DFT results

Sr10InRu4O20 (I4/m) by r2SCAN meta-GGA → magnetic moment 0.3 μB/atom